Calculated properties

When the reaction [C5H4N]* + HfCp2Me2 → Me* + [C5H4N]Hf(C5H5)2Me* (HfCp2Me2 = bis(cyclopentadienyl)dimethylhafnium) at a full inhibitor layer of pyridine (bound by pyridine → C5H4N* + ½ H2; 4.7 per nm²), less one molecule per cell, on clean Cu(111) surface (cell footprint 1.48 nm², gas pressure set to 10 Pa) is calculated with transition-state theory on r²SCAN+rVV10 (remark: not checked against measurements; an unconfirmed saddle; with estimated vibrations), the log10 of the prefactor of the reaction from the adsorbed state in s⁻¹ (250 °C) is 12.0 and the log10 of the rate constant of the reaction from the adsorbed state in s⁻¹ (250 °C) is -12.5.
We ran transition-state theory on r²SCAN+rVV10 on the reaction Mo(cht)(CO)3 → C10H7MoO3* + H* (by C-H scission, on the surface's metal atoms; Mo(cht)(CO)3 = tricarbonyl(cycloheptatriene)molybdenum) at a full inhibitor layer of bis(dimethylamino)dimethylsilane (bound by SiMe2(NMe2)2 → SiC4H12N* + C2H6N*; 1.1 per nm²), less one molecule per cell, on clean TiN(100) surface (cell footprint 1.78 nm², gas pressure set to 10 Pa) (remark: not checked against measurements; with estimated vibrations) and found that its log10 of the prefactor of the reaction from the adsorbed state in s⁻¹ (250 °C) is 13.1 and its log10 of the rate constant of the reaction from the adsorbed state in s⁻¹ (250 °C) is -0.4.